Computed values

Q: What does r2SCAN+rVV10 give for the reaction In-O + HF → In-F + H-O of one molecule with one In-O bond in amorphous InGaZnO4 (at one 2.15 Å bond picked as typical, with the attacked In bonded to 5 O, and the leaving O to 1 Ga, 1 Zn and 2 In at angles of 105°, 106° and 120° to the bond) (remark: this method missed its lab check on reaction energies; a learned potential made the glass; other bonds change too; the search is unsure in glasses with a metal; the molecule falls apart with no barrier; the attacked bond doesn't fully break)?
A: The Gibbs free energy of reaction at 25 °C with each gas at 1 bar is 0.55 eV, the Gibbs free energy of reaction at 400 °C with each gas at 1 bar is 1.12 eV and the Gibbs free energy of reaction at 900 °C with each gas at 1 bar is 1.86 eV.

Q: What does LAK + Landauer transport give for Mg replacing Si at a (011) twin boundary in NiSi (MnP-type) (number of solute atoms per unit GB area = 3.01 nm⁻²) (remark: the same calculation in r2SCAN missed its lab check on pure metals' clean boundaries; the solute hardly binds there; the solute's site lies off the boundary plane; may not be converged)?
A: The increase in resistance-area product over the clean boundary is 0.54 fΩ m², the Sharvin-corrected specific resistance is 2.43 fΩ m², the mean reflection coefficient for electrons is 57.6 % and the Landauer conductance per unit area is 0.2374 ×10¹⁵ S/m².

Q: What does r2SCAN+rVV10 give for an isolated Pt adatom on strained Ag(111) (in-plane ε<sub>xx</sub> = ε<sub>yy</sub> = −1.5%)?
A: The shortest adatom–Ag bond length at the saddle point of the hop with the lowest activation energy is 2.58 angstrom, the z<sub>TS</sub> − z<sub>top</sub>(clean) for the lowest-barrier hop is 1.93 angstrom, the Bader charge at the transition state of the lowest-barrier hop is -0.43 e and the size of the adatom's Hirshfeld spin moment at the activated state of the easiest hop is 0.00 μB.

Task: estimate the harmonic transition-state theory on optB88-vdW//rev-vdW-DF2 result for loss of one Cl atom from adsorbed AlClI to the surface, forming AlI* and Cl*, on Al-terminated Ni<sub>2</sub>Al<sub>3</sub>(10-11) (remark: the same calculation in rev-vdW-DF2 missed its lab check on barriers).
Answer: base-10 logarithm of the forward reaction rate constant in s⁻¹ at 200 °C 9.1, base-10 logarithm of the forward reaction rate constant in s⁻¹ at 300 °C 9.6, base-10 logarithm of the forward reaction rate constant in s⁻¹ at 400 °C 10.0 and log10 k<sub>b</sub> (s⁻¹ per site, unit coverages) at 300 °C 6.7

Q: What does rev-vdW-DF2 give for the band of the antisymmetric Si-O stretch of OH bonded to Si (mixed with the bend of OH bonded to Si; one mode per cell) at the reacting site before the step O-H* + (O)2Hf(C5H5)(NMe2)* → (O)3Hf(C5H5)* + HNMe2 (earlier: HfCp(NMe2)3 binds at O-H and loses NMe2 as HNMe2, then the grafted group loses NMe2 as HNMe2 to another O-H) on amorphous SiO2 with 4.1 OH per nm² (1.5 nm² cell) (remark: one small patch, and a learned potential made the glass)?
A: The average length of the bonds undergoing the stretching vibration is 1.619 angstrom.

Task: estimate the ωB97M-V//r2SCAN+rVV10 result for the reaction O-H* + SiH(NMe2)3 → O-SiH(NMe2)2* + HNMe2 (first ligand exchange) on germanium (100)-(2×1) surface passivated with one OH and one H per dimer, OH groups in a line on one side of the dimer row (slab model with a 1.28 nm² lateral cell) (remark: not checked against measurements).
Answer: adsorption energy before reaction (negative if bound) -0.84 eV, E(separated products) − E(separated reactants) -0.97 eV, reaction energy ΔE, separated reactants → separated products, at the most favorable site found -1.22 eV, ΔE<sub>rxn</sub> from the separated reactants to the adsorbed products, prior to desorption -1.23 eV and E<sub>des</sub> (product) 0.25 eV

Task: estimate the r2SCAN+rVV10//rev-vdW-DF2 result for atomic Cl adsorbed on Si-terminated NiSi2(111) precovered with 5.2 CH3 per nm² (1.15 nm² cell) (remark: the same calculation in rev-vdW-DF2 missed its lab check on clean surfaces).
Answer: adsorption energy E<sub>ads</sub> (negative = bound) -3.66 eV and coverage-induced change in adsorption energy from the clean surface (positive if weaker) 0.02 eV

Task: estimate the GGA-PBEsol result for the band of the O-H stretch of hydrogen-bonded OH bonded to two Zr (one mode per cell) at the reacting site after the step O-H* + HfCl4 → O-HfCl3* + HCl on (-111) facet of monoclinic ZrO<sub>2</sub> hydroxylated to 4.5 bridging OH sites per nm² (computational cell 1.3 nm² in area) (remark: not checked against measurements; the product may have lower forms; rough, from few k-points).
Answer: total in-plane IR intensity per cell (both components added) 550 km/mol

Task: estimate the HSE06 on r2SCAN+rVV10 geometries result for arsenic-substituted GaN in the wurtzite structure at an anion-site concentration of 2.08% (no applied stress, Ga<sub>48</sub>N<sub>47</sub>As supercell, polarity inversion in 48 f.u. via the lowest-energy unconstrained route found).
Answer: calculated band gap E<sub>g</sub> (at the transition state) 2.8 eV

Task: estimate the r2SCAN + one-dimensional multiphonon theory with HSE06 coupling result for Au on Al's site in α-Al2O3 (R-3c) (net spin 1 μB at charge -1 and 0 μB at charge -2) (remark: the carrier changes its orbital on the way; from an extrapolated curve; other routes probably dominate; such values missed their lab check badly, and real capture can be far faster).
Answer: σ<sub>p</sub>(T = 300 K) for direct multiphonon capture of a hole at a defect of charge -2 4.9e-22 cm²

Q: What does ωB97M-V/C-PCM//B3LYP-D4 give for the aqueous cleavage of the Si-O bond of Si(OH)3-OSi(OSiH3)3 (a cluster model of SiO2) by H3PO4 (3 further explicit waters, etchant at 1 mol/L, associative path) (remark: this method missed its lab check; the change with temperature is unreliable)?
A: The log10 of the per-bond transition state theory rate in s⁻¹ at 80 °C in 1 M etchant is 1.8 and the log10 of the per-bond transition state theory rate in s⁻¹ at 160 °C in 1 M etchant is 1.6.

Q: What does r2SCAN+rVV10 give for a Cl atom (in Cl2HSi; bonded to Si, and to Cu of the surface) of reacted SiHCl3 (split into Cl2HSi (on Cu) and Cl (on Cu)) on bare Cu(100) (coverage 0.99 per nm²) (remark: other products may be lower)?
A: The d_Cl-Si is 2.17 angstrom, the bond length between adsorbate Cl and surface Cu is 2.49 angstrom and the perpendicular height above the outermost heavy atom of the adsorbate-free substrate is 2.5 angstrom.

Task: estimate the HSE result for a P<sub>Si</sub>-F<sub>O</sub> pair in sinoite (Si<sub>2</sub>N<sub>2</sub>O) (charge +1, spin 1/2, about C1 symmetry, nucleus: F with 1 Si at 1.60 Å, part of the defect, 2.86 Å from the atom with the most spin).
Answer: atomic spin population (Voronoi partitioning) 0.001 electrons

Task: estimate the G0W0@ωB97X-D3(BJ)//ωB97X-D3(BJ) result for gaseous SiMe3(StBu) (name: (tert-butanethiolato)trimethylsilane).
Answer: binding energy of occupied level 7, counted from the highest, with levels of like energy grouped 13.2 eV, binding energy of occupied level 8, counted from the highest, with levels of like energy grouped 13.7 eV, binding energy of occupied level 9, counted from the highest, with levels of like energy grouped 13.9 eV, binding energy of occupied level 10, counted from the highest, with levels of like energy grouped 14.4 eV, binding energy of occupied level 11, counted from the highest, with levels of like energy grouped 15.0 eV and binding energy of occupied level 12, counted from the highest, with levels of like energy grouped 15.3 eV

Task: estimate the r2SCAN on r2SCAN+rVV10 geometries result for substitutional Mn on the Al site at the 180° domain wall lying in the (11-20) plane of wurtzite AlN (armchair inversion domain boundary, defect charge state -1, one defect per 107 Å² of wall area, wall kept planar as it moves) (remark: not checked against measurements).
Answer: domain-wall motion barrier without the defect, for the same wall area 2.048 eV

Task: estimate the r2SCAN+rVV10 result for the reaction SiH4(g) + H* → SiH3* + H2(g) (exchange with a surface group; the molecule's Si atom gives one of its own H atoms to the leaving group, and takes the surface's) at a surface Sn atom next to Ge on Ge(001)-(2×1):H (slab model with a 2.56 nm² lateral cell).
Answer: minimum possible magnitude of the imaginary frequency at the saddle point 1059 cm-1